DFT results

PBEsol ΔSCF on r2SCAN+rVV10 geometries gives a surface Ta atom (bonded to 10 Ta, and to C of the adsorbate; level with the adsorbate-free surface's top heavy atom) beside the adsorbed product of the step Et* → CH2=CH2* + H* (earlier: Et is adsorbed alone) on bare Ta(110) slab (adsorbate coverage of 0.81 per nm²) (remark: the product may have lower forms) a Ta 4f7/2 core-level binding energy relative to E_F (calibrated against one experimental peak) of 21.96 eV and a Ta 4f7/2 binding energy shift relative to the substrate peak of 0.39 eV.
PBEsol ΔSCF on r2SCAN+rVV10 geometries predicts that a surface Ta atom (bonded to 5 N, and to C of the adsorbate; 0.5 Å below the adsorbate-free surface's top heavy atom) beside intact adsorbed acetone on distorted cubic TaN(100) without adsorbates (adsorbate coverage of 0.65 per nm²) (remark: its lab check passed, but had no case like this; the thin slab distorts; the surface is metastable, as it has a lower form; the slab is probably too thin, so it may be 0.4 eV off; its calibration, in a metal, may not carry over) has a Ta 4f7/2 core-level binding energy relative to E_F (calibrated against one experimental peak) of 23.37 eV.